{"compound": "ThYLa4", "space_group": "No. 194", "method": "r2SCAN", "formation energy per atom [eV/atom]": 0.02}
{"compound": "K2CdTe2O6", "space_group": "No. 166", "method": "r2SCANh", "V/N [A^3/atom]": 17.8}
{"compound": "Zr2Nb3Al", "space_group": "P63/mmc", "method": "r2SCAN", "total magnetic moment per atom [μB/atom]": 0.00}
{"compound": "2H-NbSe2", "method": "r2SCAN+rVV10", "mass density [g/cm3]": 6.22, "atomisation energy per atom [eV/atom]": 5.07, "Fermi-level density of states [per eV per atom]": 0.335, "measured": "density = 6.3 g/cm³"}
{"compound": "In3AsSe2S", "space_group": "No. 160", "method": "DD-r2SCANH with spin-orbit coupling", "DD-r2SCANH minimum direct gap minus fundamental gap [eV]": 0.02}
{"compound": "AuPH2", "space_group": "P4222", "method": "r2SCAN+rVV10", "mass density [g/cm3]": 6.20, "energy relative to competing phases [meV/atom]": -4, "atomisation energy per atom [eV/atom]": 3.07}
{"compound": "LuBiMoO6", "space_group": "Pca21", "method": "PBEsol", "total magnetic moment per atom [μB/atom]": 0.00}
{"compound": "NaZnP", "space_group": "P4/nmm", "method": "r2SCAN, of the electrons alone, at long wavelengths", "refractive index (RI)": 2.805, "n_max − n_min": 0.459}
{"compound": "NaZn4SnAs2", "space_group": "R-3m", "method": "PBEsol", "electrical resistivity of a square nanowire 8 nm wide at 300 K [μΩ·cm]": 43.8}
{"compound": "Ru2ScSi2", "space_group": "No. 139", "method": "PBEsol", "formation energy per atom [eV/atom]": -0.81}
{"compound": "NiTi3H", "space_group": "No. 131", "method": "r2SCAN", "remark": "the magnetic order is undecided", "total magnetic moment per atom [μB/atom]": 0.00}
{"compound": "Ni2SrGe2", "space_group": "No. 139", "method": "r2SCAN, from the optical spectrum", "plasma frequency of the conduction electrons [eV]": 5.18}
{"compound": "WTa2H2", "space_group": "No. 139", "method": "r2SCAN", "mass density [g/cm3]": 15.85, "atomisation energy per atom [eV/atom]": 5.85, "Fermi-level density of states [per eV per atom]": 0.19}
{"compound": "GeIr2Se2S", "space_group": "No. 4", "method": "r2SCAN+rVV10", "V/N [A^3/atom]": 17.1}
{"compound": "LuCaCsF6", "space_group": "No. 216", "method": "r2SCAN+rVV10", "formation energy per atom [eV/atom]": -4.02}
{"compound": "AlNaBr4", "space_group": "No. 63", "method": "r2SCAN, of the electrons alone, at long wavelengths", "n_max − n_min": 0.031, "refractive index (RI)": 1.652}